Relaxed structures from a DFT study of Mg on B's site next to N on B's site in BN (P63/mmc); at the measured lattice

They can include metastable forms, forms that only their symmetry keeps from distorting, and reference structures, such as a clean host or a free molecule. Many lattices were held, and may come from another functional. Learned potentials proposed many of the starting structures, and made any amorphous part.

A supercell with the defect (46 B, 1 Mg and 49 N atoms, net moment 1 μB), relaxed in r2SCAN:
96
Lattice="7.512 0 6.661 -7.512 0 6.661 0 -8.6741 -6.661" pbc="T T T"
N -1.247 -7.928 -4.971
B 0.005 -7.212 -4.961
N 1.233 -7.935 -4.907
B -3.788 -7.963 -1.767
B -2.513 -5.755 -1.755
N -1.259 -5.057 -1.77
B -1.239 -7.962 -1.744
B 1.251 -7.951 -1.697
B 3.75 -7.948 -1.671
N -2.515 -7.23 -1.666
N -0.007 -7.228 -1.74
N 2.496 -7.227 -1.671
B -0.006 -5.778 -1.737
B 2.497 -5.782 -1.685
N 1.243 -5.059 -1.699
N -0.01 -2.89 -1.68
Mg -2.628 -7.305 0.529
N -2.501 -5.574 1.263
N -1.123 -8.118 1.445
N -0.011 -5.802 1.549
B -1.269 -5.002 1.518
B 0.031 -7.267 1.602
B 1.24 -5.067 1.627
B -3.724 -4.992 1.575
N 1.296 -7.934 1.746
N 3.775 -7.926 1.708
B 2.536 -7.2 1.703
B 5.024 -7.207 1.672
N -4.991 -5.757 1.657
N 2.519 -5.76 1.657
N 5.022 -5.763 1.658
B -6.232 -5.047 1.681
B 3.775 -5.033 1.653
N -1.225 -3.56 1.73
N 1.261 -3.616 1.669
N 3.788 -3.583 1.656
B -2.487 -2.855 1.741
B 0.019 -2.864 1.717
B 2.512 -2.892 1.69
N -2.492 -1.409 1.731
N 0.018 -1.42 1.727
B -1.234 -0.699 1.713
B 1.273 -0.705 1.748
N -3.838 -7.983 1.846
B -5.009 -7.226 1.773
N -3.755 -3.549 1.764
N 2.521 -1.463 1.752
N 2.494 -7.228 4.92
B 2.49 -5.776 4.92
N 3.745 -5.057 4.891
B 3.746 -3.608 4.948
B 6.25 -3.609 4.949
N -3.766 -0.724 4.94
N -1.259 -0.724 4.945
B 1.234 -7.952 4.964
B -1.266 -7.949 4.996
N -2.512 -7.227 5.011
N -0.01 -7.228 4.977
B -2.514 -5.784 4.985
B -0.012 -5.782 4.969
N -3.765 -5.059 4.989
N -1.26 -5.059 4.982
N 1.244 -5.059 4.955
B -6.271 -3.614 4.981
B -3.766 -3.617 4.982
B -1.26 -3.617 4.977
B 1.245 -3.613 4.975
N -5.018 -2.891 4.992
N -2.512 -2.891 4.983
N -0.007 -2.891 4.988
N 2.496 -2.89 4.983
N 4.999 -2.89 4.968
B -5.025 -1.451 4.977
B -2.512 -1.453 4.95
B -0.001 -1.45 4.973
B 2.499 -1.444 4.999
B 4.998 -1.442 5
N 1.245 -0.722 4.995
N 3.748 -0.722 5.011
N 6.251 -0.721 5.003
N 0.014 -5.765 8.34
B -1.232 -5.054 8.324
N -1.23 -3.609 8.33
B -2.459 -2.873 8.324
N -2.425 -1.416 8.337
N 1.266 -3.59 8.37
B 0.014 -2.904 8.374
B 2.517 -2.858 8.413
N 0.018 -1.455 8.418
N 2.508 -1.415 8.41
N -1.177 -0.726 8.416
B 1.278 -0.689 8.411
B 3.771 -0.696 8.388
B -3.761 -0.677 8.452
N 1.242 -0.722 11.648
B -0.013 -1.444 11.66

A supercell with the defect (46 B, 1 Mg and 49 N atoms, net moment 1 μB), relaxed in HSE06:
96
Lattice="7.512 0 6.661 -7.512 0 6.661 0 -8.6741 -6.661" pbc="T T T"
N -1.25 -7.931 -4.966
B 0.001 -7.215 -4.959
N 1.227 -7.939 -4.915
B -3.787 -7.961 -1.755
N -1.258 -5.054 -1.754
B -1.238 -7.959 -1.738
B 1.253 -7.949 -1.701
B 3.751 -7.946 -1.683
N -2.513 -7.227 -1.654
N -0.006 -7.225 -1.733
N 2.497 -7.224 -1.681
B -2.512 -5.753 -1.742
B -0.004 -5.776 -1.729
B 2.498 -5.779 -1.69
N 1.244 -5.056 -1.698
N -0.008 -2.887 -1.681
Mg -2.594 -7.282 0.54
N -2.5 -5.576 1.326
N -1.119 -8.128 1.473
B 0.033 -7.274 1.619
N -0.012 -5.806 1.574
B 1.239 -5.071 1.64
B -3.73 -4.992 1.592
B -1.266 -5.001 1.551
N 1.298 -7.939 1.742
N 3.774 -7.93 1.707
B -5.018 -7.23 1.742
B 2.536 -7.203 1.704
B 5.021 -7.21 1.677
N -4.996 -5.759 1.651
N 2.518 -5.763 1.665
N 5.02 -5.767 1.665
B -6.236 -5.05 1.68
B 3.773 -5.036 1.66
N -1.225 -3.558 1.734
N 1.259 -3.62 1.677
N 3.787 -3.586 1.662
B -2.49 -2.857 1.739
B 0.019 -2.864 1.719
B 2.51 -2.897 1.694
N 2.518 -1.469 1.746
N -2.494 -1.411 1.727
N 0.017 -1.422 1.725
B -1.237 -0.702 1.713
B 1.271 -0.709 1.741
N -3.851 -7.995 1.777
N -3.759 -3.548 1.757
N 2.495 -7.225 4.928
B 2.492 -5.774 4.931
N 3.747 -5.054 4.908
N -3.765 -0.721 4.941
N -1.258 -0.721 4.947
B -1.265 -7.946 4.987
B 1.235 -7.949 4.964
N -2.511 -7.224 4.998
N -0.008 -7.225 4.974
B -2.512 -5.781 4.977
B -0.01 -5.779 4.968
N -3.763 -5.056 4.983
N -1.259 -5.056 4.979
N 1.245 -5.056 4.959
B -6.269 -3.611 4.98
B -3.765 -3.614 4.978
B -1.259 -3.614 4.974
B 1.246 -3.611 4.975
B 3.748 -3.605 4.953
B 6.252 -3.605 4.955
N -5.017 -2.888 4.988
N -2.511 -2.888 4.98
N -0.005 -2.888 4.985
N 2.498 -2.887 4.981
N 5.001 -2.887 4.968
B -2.511 -1.45 4.95
B -5.023 -1.448 4.974
B 0 -1.447 4.969
B 2.5 -1.441 4.99
B 4.999 -1.439 4.992
N 1.246 -0.719 4.988
N 3.75 -0.719 4.998
N 6.252 -0.718 4.994
N 0.011 -5.768 8.342
B -1.235 -5.058 8.33
N -1.232 -3.613 8.332
B -2.46 -2.876 8.326
N -2.419 -1.419 8.332
N 1.263 -3.592 8.367
B 0.012 -2.907 8.371
B 2.513 -2.859 8.405
N 0.011 -1.457 8.407
N 2.504 -1.417 8.402
B -3.763 -0.687 8.421
N -1.177 -0.739 8.392
B 1.274 -0.693 8.403
B 3.768 -0.699 8.384
N 1.243 -0.719 11.643
B -0.012 -1.441 11.655

A supercell with the defect (46 B, 1 Mg and 49 N atoms, net moment 1 μB), relaxed in PBEsol:
96
Lattice="7.512 0 6.661 -7.512 0 6.661 0 -8.6741 -6.661" pbc="T T T"
N -1.245 -7.93 -4.953
N 1.239 -7.936 -4.887
B 0.008 -7.213 -4.944
B -3.786 -7.961 -1.792
B -1.239 -7.96 -1.76
N -0.006 -7.226 -1.751
B -2.513 -5.755 -1.771
N -1.258 -5.055 -1.783
B 1.251 -7.949 -1.702
B 3.75 -7.947 -1.668
N -2.515 -7.229 -1.701
N 2.496 -7.225 -1.671
B -0.005 -5.777 -1.746
B 2.497 -5.781 -1.682
N 1.244 -5.057 -1.701
N -0.009 -2.889 -1.682
Mg -2.652 -7.32 0.498
N -2.507 -5.565 1.193
N -1.127 -8.126 1.409
N -0.016 -5.803 1.515
B -1.27 -5.002 1.479
B 0.023 -7.27 1.573
B 1.237 -5.069 1.613
B -3.725 -4.992 1.557
N 1.29 -7.934 1.747
N 3.773 -7.928 1.727
B 2.531 -7.202 1.71
B 5.023 -7.21 1.686
N -4.988 -5.758 1.658
N 2.517 -5.761 1.653
N 5.021 -5.765 1.661
B -6.232 -5.048 1.693
B 3.773 -5.034 1.653
N -1.226 -3.566 1.733
N 1.261 -3.617 1.667
N 3.788 -3.583 1.657
B 0.02 -2.867 1.727
B 2.513 -2.893 1.695
N 0.021 -1.422 1.749
B -1.233 -0.701 1.737
B -5.003 -7.225 1.791
N -3.753 -3.553 1.785
B -2.487 -2.858 1.761
N 2.527 -1.462 1.767
N -2.492 -1.411 1.759
B 1.278 -0.706 1.769
N -3.822 -7.978 1.876
N 2.494 -7.226 4.907
B 2.491 -5.775 4.907
N 1.244 -5.058 4.949
N 3.745 -5.055 4.875
B 3.747 -3.607 4.938
B 6.251 -3.608 4.942
B -2.511 -1.452 4.942
N -3.765 -0.723 4.931
N -1.258 -0.723 4.935
B 1.234 -7.951 4.959
B -1.265 -7.947 5.003
N -2.512 -7.225 5.02
N -0.009 -7.226 4.979
B -2.513 -5.782 4.996
B -0.011 -5.78 4.971
N -3.764 -5.057 4.996
N -1.26 -5.058 4.989
B -6.27 -3.613 4.98
B -3.766 -3.615 4.986
B -1.26 -3.615 4.979
B 1.245 -3.612 4.97
N -5.017 -2.89 4.993
N -2.511 -2.889 4.984
N -0.006 -2.89 4.985
N 2.497 -2.889 4.977
N 5 -2.889 4.961
B -5.024 -1.45 4.973
B -0.001 -1.448 4.966
B 2.499 -1.443 4.995
B 4.998 -1.441 4.999
N 1.245 -0.72 4.991
N 3.749 -0.72 5.012
N 6.251 -0.72 5.003
B -1.232 -5.056 8.329
N -1.23 -3.61 8.328
B -2.459 -2.873 8.324
N -2.417 -1.414 8.344
N 0.016 -5.766 8.352
N 1.266 -3.591 8.39
B 0.014 -2.903 8.387
B 2.517 -2.86 8.443
N 0.009 -1.452 8.434
N 2.505 -1.417 8.443
N -1.18 -0.732 8.379
B 1.271 -0.691 8.43
B 3.769 -0.698 8.417
B -3.749 -0.679 8.471
N 1.243 -0.72 11.645
B -0.013 -1.443 11.658

A supercell with the defect (46 B, 1 Mg and 49 N atoms, net moment 1 μB), relaxed in RPBE:
96
Lattice="7.512 0 6.661 -7.512 0 6.661 0 -8.6741 -6.661" pbc="T T T"
N -1.243 -7.929 -4.987
B 0.011 -7.212 -4.974
N 1.243 -7.935 -4.905
B -3.788 -7.963 -1.785
B -1.24 -7.961 -1.756
N -0.007 -7.227 -1.75
B -2.513 -5.756 -1.775
N -1.259 -5.056 -1.792
B 1.25 -7.95 -1.687
B 3.749 -7.948 -1.654
N -2.516 -7.23 -1.702
N 2.495 -7.226 -1.655
B -0.006 -5.778 -1.748
B 2.496 -5.782 -1.678
N 1.242 -5.058 -1.698
B 1.24 -3.614 -1.669
N -0.01 -2.89 -1.667
Mg -2.682 -7.336 0.506
N -2.506 -5.571 1.178
N -1.129 -8.117 1.401
N -0.015 -5.801 1.512
B -1.272 -5.005 1.475
B 0.025 -7.265 1.573
N 2.518 -5.759 1.64
N 5.023 -5.763 1.633
B 1.238 -5.067 1.605
B -3.72 -4.993 1.556
B 3.775 -5.032 1.633
N 3.789 -3.581 1.639
N 3.775 -7.927 1.706
B 2.533 -7.2 1.699
B 5.026 -7.208 1.657
N -4.984 -5.759 1.66
B -6.228 -5.048 1.676
N -1.225 -3.568 1.733
N 1.262 -3.615 1.654
B 0.02 -2.867 1.715
B 2.514 -2.889 1.679
N -2.49 -1.411 1.74
N 0.022 -1.422 1.727
B -1.231 -0.7 1.711
N 1.291 -7.931 1.751
B -4.998 -7.225 1.81
N -3.751 -3.554 1.786
B -2.485 -2.858 1.754
N 2.528 -1.457 1.756
B 1.278 -0.705 1.752
N -3.814 -7.97 1.943
N 2.493 -7.228 4.917
B 2.49 -5.776 4.909
N 3.744 -5.056 4.871
B 3.746 -3.608 4.948
B 6.25 -3.609 4.948
N -1.259 -0.725 4.943
B 1.233 -7.952 4.973
B -1.267 -7.949 5.009
N -2.513 -7.226 5.02
N -0.011 -7.228 4.981
B -2.514 -5.784 4.988
B -0.012 -5.782 4.966
N -3.765 -5.059 4.992
N -1.261 -5.059 4.978
N 1.243 -5.059 4.95
B -3.767 -3.617 4.992
B -1.26 -3.617 4.98
B 1.244 -3.613 4.98
N -5.018 -2.891 5.01
N -2.512 -2.891 4.992
N -0.007 -2.891 4.996
N 2.496 -2.89 4.997
N 4.999 -2.89 4.976
B -5.026 -1.451 4.996
B -2.512 -1.453 4.955
B -0.002 -1.449 4.981
B 2.497 -1.444 5.022
B 4.997 -1.443 5.022
N -6.27 -0.722 5.009
N -3.766 -0.724 4.951
N 1.244 -0.721 5.014
N 3.747 -0.722 5.039
N 6.25 -0.721 5.025
N 0.018 -5.765 8.324
B -1.23 -5.053 8.302
N -1.229 -3.607 8.308
B -2.459 -2.87 8.31
N -2.425 -1.411 8.343
N 1.269 -3.59 8.371
B 0.016 -2.902 8.373
B 2.52 -2.86 8.431
N 0.017 -1.452 8.435
N 2.509 -1.416 8.43
N -1.181 -0.72 8.417
B 1.275 -0.689 8.426
B 3.772 -0.697 8.398
B -3.752 -0.672 8.493
B -0.014 -1.445 11.68
